DFT results

- Sc2RuZn2 (space group I4/mmm), Cu substituting for Zn, 1 in 10: HSE density of electronic states g(E) within roughly 0.4 eV on either side of the Fermi level 0.212 states/eV per atom
- Zr<sub>2</sub>Hf<sub>2</sub>C<sub>3</sub> (space group No. 2), point defect Zr<sub>Hf</sub><sup>0</sup>, simulation box of 28 atoms: GGA-PBEsol density of electronic states g(E) within roughly 0.4 eV on either side of the Fermi level 0.338 states/eV per atom
- Ga3AlN2P2 (space group R3m): HSE density of electronic states g(E) within roughly 0.4 eV on either side of the Fermi level 0.040 states/eV per atom
- Sc<sub>6</sub>As<sub>5</sub>Te (space group No. 12), point defect W<sub>Sc</sub> (site 2 of 2), 1 in every 18 substituted: GGA-PBEsol density of electronic states g(E) within roughly 0.4 eV on either side of the Fermi level 0.294 states/eV per atom